- clean (111) facet of Cu, H2O adsorbed on a full inhibitor layer of isopropanol (bound by iPrOH → C3H7O* + ½ H2; 3.4 per nm²), 1.48 nm² cell, gas at 10 Pa: transition-state theory on rev-vdW-DF2//r²SCAN+rVV10 (remark: r2SCAN+rVV10 missed its lab check on layers' densities and losses) log10 of the equilibrium fractional coverage by the intact molecule, ignoring reactions (250 °C) -7.5
- clean (0001) facet of Ru, reaction C6H18NSi2* + H2 → SiMe3(NHSiMe3) + H* at a full inhibitor layer of hexamethyldisilazane (bound by SiMe3(NHSiMe3) → Si2C6H18N* + ½ H2; 1.9 per nm²), 1.57 nm² cell, gas at 10 Pa: transition-state theory on rev-vdW-DF2//r²SCAN+rVV10 (remark: r2SCAN+rVV10 missed its lab check on layers' densities and losses) Arrhenius activation energy of desorption of the gaseous product (250 °C) 0.84 eV, log10 of the rate constant of desorption of the gaseous product in s⁻¹ (250 °C) 9.4
- bare TiN(100) slab, reaction [C5H4N]* + Mo(cht)(CO)3 → [C5H4N]Mo(cht)(CO)2* + CO (Mo(cht)(CO)3 = tricarbonyl(cycloheptatriene)molybdenum) at a full inhibitor layer of pyridine (bound by pyridine → C5H4N* + ½ H2; 4.5 per nm²), less one molecule per cell,, 1.78 nm² cell: rev-vdW-DF2//r²SCAN+rVV10 (remark: not checked against measurements; a spectator ligand has slipped on or left its metal; its electronic state is in doubt) activation barrier (from the adsorbed state) 3.00 eV
- rutile SnO2(110) bearing 4.7 on-top (terminal) OH and 4.7 bridging OH per square nanometre, reaction O-H* + Ru(EtCp)2 → O-Ru(EtCp)* + EtCpH (Ru(EtCp)2 = bis(ethylcyclopentadienyl)ruthenium), 1.29 nm² cell: r²SCAN+rVV10 (remark: this method missed its lab check on barriers; an electron probably moves on adsorption; sensitive to the slab's thickness) activation barrier (from the adsorbed state) 2.22 eV